Computed values

Pb$_2$MnN$_2$ (#139) / rev-vdW-DF2 / formation energy: 0.51 eV per atom
BiSbSeTe$_2$, two-dimensional structure / PBEsol / formation energy: -0.22 eV per atom
SnGeSe2, sheet, +4.5% biaxial strain in its plane / HSE06 / electron affinity: 3.70 eV
ordered HfNiGe$_{0.5}$Si$_{1.5}$ (#6), under uniaxial strain of -2% in the [100] direction / PBE / lattice constant a: 5.417 Å / lattice constant b: 3.729 Å / lattice constant c: 6.465 Å / density: 8.027 g/cm³ / mean distance to the nearest neighbour: 2.423 Å / shortest distance from Si to its first shell of neighbours: 2.312 Å
Pt2Mo-type VNi2 (Immm), at 3 GPa / TPSS / density of states within about 0.2 eV of the Fermi level: 0.875 states/eV per atom / mean Fermi velocity: 3.427 10⁵ m/s
TiNbRu2 (P4/mmm), -1% biaxial strain in the (001) plane / revTPSS / density of states within about 0.2 eV of the Fermi level: 0.832 states/eV per atom / mean Fermi velocity: 3.665 10⁵ m/s
Pt$_2$PdSi (#26) / PET-OMAD-S (machine-learned potential) (remark: doubtful: the cell's symmetry or starting geometry may have kept it from a lower structure) / formation energy: -0.44 eV per atom
Bi$_4$PO$_4$Br (#12) / rev-vdW-DF2 / computed band gap: 0.39 eV